Computed values

compound, space group, functional, remark, formation energy per atom [eV per atom]
KLi2AuO2, "I4mm, tetragonal", PBEsol+D3(BJ), doubtful: it includes the strain energy of another functional's geometry, -1.27
CoCdSb2S2, "Pm, monoclinic", PBEsol, -, -0.24
Sn3ZnO4, "C2/m, monoclinic", rev-vdW-DF2, -, -1.29
PbZrO3, P4mm, r2SCAN, -, -2.70